Computed values

* a-InGaZnO4 (cooling rate 3 K/ps), O atom (neighbours Ga at 1.82 Å (which has 4 O), Zn at 1.90 Å (4 O), Zn at 1.94 Å (4 O)), no defects, quench #7, broadening = 1 eV, energy calibrated to expt. ZnO peak: LAK with a full core hole on r2SCAN geometries (remark: such values missed their lab check; a learned potential made the glass) onset energy of the oxygen K-edge NEXAFS spectrum at the 0.25 Mb level 532.33 eV, centroid energy of the O K-edge absorption spectrum between 528 and 548 eV 538.80 eV, 1st peak energy in O K-XANES (of 2 peaks) 534.0 eV, O K-edge absorption peak energy (2nd of 2 peaks) 542.5 eV
* gallium zinc oxide (amorphous, 2 Ga per 1 Zn), O atom (neighbours Ga at 1.81 Å (which has 4 O), Ga at 1.84 Å (4 O), Zn at 2.04 Å (4 O)), no defects, quench #1, broadening = 1 eV, energy calibrated to expt. ZnO peak: r2SCAN with a full core hole (remark: such values missed their lab check; a learned potential made the glass) onset energy of the oxygen K-edge NEXAFS spectrum at the 0.25 Mb level 532.76 eV, centroid energy of the O K-edge absorption spectrum between 528 and 548 eV 538.70 eV, 1st peak energy in O K-XANES (of 2 peaks) 535.2 eV, O K-edge absorption peak energy (2nd of 2 peaks) 543.7 eV
* Ga2O3 with an amorphous structure, O atom (neighbours Ga at 1.82 Å (which has 4 O), Ga at 1.89 Å (4 O), Ga at 1.93 Å (4 O)), no defects, quench #5, broadening = 1 eV, energy calibrated to expt. ZnO peak: r2SCAN with a full core hole (remark: such values missed their lab check; a learned potential made the glass) onset energy of the oxygen K-edge NEXAFS spectrum at the 0.25 Mb level 533.12 eV, centroid energy of the O K-edge absorption spectrum between 528 and 548 eV 538.86 eV, 1st peak energy in O K-XANES (of 2 peaks) 534.5 eV, O K-edge absorption peak energy (2nd of 2 peaks) 538.1 eV
* indium gallium oxide (amorphous, 1 In per 2 Ga), O atom (neighbours Ga at 1.81 Å (which has 4 O), In at 2.08 Å (5 O), In at 2.26 Å (5 O); 2.54 Å from the defect) at an O vacancy (charge 0; the missing O was bonded to 2 In and 1 Ga; nearest metals Ga at 1.5 Å, In at 1.8 Å, In at 2.3 Å, Ga at 3.4 Å and Ga at 3.4 Å), convolved with a 1 eV broadening function, energies calibrated on the observed peak of ZnO: LAK with a full core hole on r2SCAN geometries (remark: such values missed their lab check; a learned potential made the glass) onset energy of the oxygen K-edge NEXAFS spectrum at the 0.25 Mb level 530.86 eV, centroid energy of the O K-edge absorption spectrum between 528 and 548 eV 538.12 eV, 1st peak energy in O K-XANES (of 3 peaks) 534.1 eV, O K-edge absorption peak energy (2nd of 3 peaks) 536.5 eV, energy position of peak 3 of 3 in the O K-edge absorption spectrum 540.1 eV
* gallium zinc oxide (amorphous, 1 Ga per 2 Zn), O atom (neighbours Zn at 1.95 Å (which has 4 O), Zn at 1.95 Å (4 O), Zn at 1.99 Å (3 O), Zn at 2.06 Å (4 O); 2.98 Å from the defect) at an O vacancy (charge 0; the missing O was bonded to 1 Ga and 2 Zn; nearest metals Zn at 1.3 Å, Ga at 1.6 Å, Zn at 1.7 Å, Zn at 3.4 Å and Ga at 3.5 Å), convolved with a 1 eV broadening function, energies calibrated on the observed peak of ZnO: r2SCAN with half a core hole (remark: such values missed their lab check; a learned potential made the glass) onset energy of the oxygen K-edge NEXAFS spectrum at the 0.25 Mb level 531.65 eV, centroid energy of the O K-edge absorption spectrum between 528 and 548 eV 539.08 eV, 1st peak energy in O K-XANES (of 4 peaks) 535.3 eV, O K-edge absorption peak energy (2nd of 4 peaks) 536.9 eV, energy position of peak 3 of 4 in the O K-edge absorption spectrum 540.1 eV, energy position of peak 4 of 4 in the O K-edge X-ray absorption near-edge structure 542.4 eV
* amorphous In-Ga-Zn oxide (In:Ga:Zn = 1:4:1), O atom (neighbours Ga at 1.81 Å (which has 4 O), Zn at 1.88 Å (4 O), Zn at 2.05 Å (4 O); 2.63 Å from the defect) at an O vacancy (charge +2; the missing O was bonded to 2 In and 1 Ga; nearest metals In at 2.3 Å, Ga at 2.7 Å, In at 2.8 Å, Ga at 3.1 Å and Ga at 3.3 Å), 1 eV broadening, energy scale calibrated to ZnO's measured peak: LAK with a full core hole on r2SCAN geometries (remark: such values missed their lab check; a learned potential made the glass) onset energy of the oxygen K-edge NEXAFS spectrum at the 0.25 Mb level 531.47 eV, centroid energy of the O K-edge absorption spectrum between 528 and 548 eV 538.48 eV, 1st peak energy in O K-XANES (of 4 peaks) 534.4 eV, O K-edge absorption peak energy (2nd of 4 peaks) 537.4 eV, energy position of peak 3 of 4 in the O K-edge absorption spectrum 544.1 eV, energy position of peak 4 of 4 in the O K-edge X-ray absorption near-edge structure 546.2 eV
* gallium zinc oxide (amorphous, 5 Ga per 1 Zn), O atom (neighbours Ga at 1.81 Å (which has 4 O), Ga at 1.96 Å (5 O), Ga at 2.00 Å (5 O)), no defects, quench #6, broadening = 1 eV, energy calibrated to expt. ZnO peak: r2SCAN with half a core hole (remark: such values missed their lab check; a learned potential made the glass) onset energy of the oxygen K-edge NEXAFS spectrum at the 0.25 Mb level 532.85 eV, centroid energy of the O K-edge absorption spectrum between 528 and 548 eV 539.31 eV, 1st peak energy in O K-XANES (of 2 peaks) 535.1 eV, O K-edge absorption peak energy (2nd of 2 peaks) 540.7 eV
* indium gallium oxide (amorphous, 2 In per 1 Ga), O atom (neighbours Ga at 1.91 Å (which has 5 O), In at 2.04 Å (5 O), In at 2.07 Å (5 O); 3.92 Å from the defect) at an O vacancy (charge +2; the missing O was bonded to 3 In and 1 Ga; nearest metals Ga at 1.8 Å, In at 2.1 Å, In at 2.1 Å, In at 2.6 Å and Ga at 3.8 Å), convolved with a 1 eV broadening function, energies calibrated on the observed peak of ZnO: r2SCAN with half a core hole (remark: such values missed their lab check; a learned potential made the glass; includes a lasting rearrangement of the glass) onset energy of the oxygen K-edge NEXAFS spectrum at the 0.25 Mb level 531.60 eV, centroid energy of the O K-edge absorption spectrum between 528 and 548 eV 538.80 eV, 1st peak energy in O K-XANES (of 4 peaks) 534.1 eV, O K-edge absorption peak energy (2nd of 4 peaks) 537.0 eV, energy position of peak 3 of 4 in the O K-edge absorption spectrum 539.6 eV, energy position of peak 4 of 4 in the O K-edge X-ray absorption near-edge structure 544.0 eV
* gallium zinc oxide (amorphous, 1 Ga per 5 Zn), O atom (neighbours Zn at 1.95 Å (which has 5 O), Zn at 1.98 Å (4 O), Zn at 1.99 Å (4 O), Zn at 2.02 Å (4 O)), no defects, quench #3, broadening = 1 eV, energy calibrated to expt. ZnO peak: LAK with a full core hole on r2SCAN geometries (remark: such values missed their lab check; a learned potential made the glass) onset energy of the oxygen K-edge NEXAFS spectrum at the 0.25 Mb level 531.57 eV, centroid energy of the O K-edge absorption spectrum between 528 and 548 eV 538.83 eV, 1st peak energy in O K-XANES (of 5 peaks) 533.0 eV, O K-edge absorption peak energy (2nd of 5 peaks) 534.5 eV, energy position of peak 3 of 5 in the O K-edge absorption spectrum 539.5 eV, energy position of peak 4 of 5 in the O K-edge X-ray absorption near-edge structure 542.7 eV
* amorphous In-Zn oxide (In:Zn = 1:2), O atom (neighbours Zn at 1.96 Å (which has 4 O), Zn at 1.99 Å (4 O), In at 2.17 Å (6 O), Zn at 2.21 Å (5 O)), defect-free, quenched sample 1, 1 eV broadening, energy scale calibrated to ZnO's measured peak: r2SCAN with a full core hole (remark: such values missed their lab check; a learned potential made the glass) onset energy of the oxygen K-edge NEXAFS spectrum at the 0.25 Mb level 531.53 eV, centroid energy of the O K-edge absorption spectrum between 528 and 548 eV 538.33 eV, 1st peak energy in O K-XANES (of 4 peaks) 534.9 eV, O K-edge absorption peak energy (2nd of 4 peaks) 537.4 eV, energy position of peak 3 of 4 in the O K-edge absorption spectrum 541.5 eV, energy position of peak 4 of 4 in the O K-edge X-ray absorption near-edge structure 545.2 eV
* indium zinc oxide (amorphous, 1 In per 5 Zn), O atom (neighbours Zn at 1.94 Å (which has 4 O), Zn at 1.97 Å (5 O), Zn at 2.10 Å (5 O), In at 2.12 Å (6 O)), no defects, quench #2, broadening = 1 eV, energy calibrated to expt. ZnO peak: r2SCAN with a full core hole (remark: such values missed their lab check; a learned potential made the glass) onset energy of the oxygen K-edge NEXAFS spectrum at the 0.25 Mb level 532.24 eV, centroid energy of the O K-edge absorption spectrum between 528 and 548 eV 538.51 eV, 1st peak energy in O K-XANES (of 2 peaks) 534.6 eV, O K-edge absorption peak energy (2nd of 2 peaks) 536.6 eV
* amorphous indium gallium zinc oxide with an atomic ratio of In:Ga:Zn = 10:1:1, O atom (neighbours In at 2.12 Å (which has 6 O), In at 2.15 Å (6 O), In at 2.15 Å (6 O), In at 2.49 Å (6 O)), no defects, quench #6, broadening = 1 eV, energy calibrated to expt. ZnO peak: r2SCAN with a full core hole (remark: such values missed their lab check; a learned potential made the glass) onset energy of the oxygen K-edge NEXAFS spectrum at the 0.25 Mb level 531.13 eV, centroid energy of the O K-edge absorption spectrum between 528 and 548 eV 538.15 eV, 1st peak energy in O K-XANES (of 2 peaks) 533.2 eV, O K-edge absorption peak energy (2nd of 2 peaks) 537.9 eV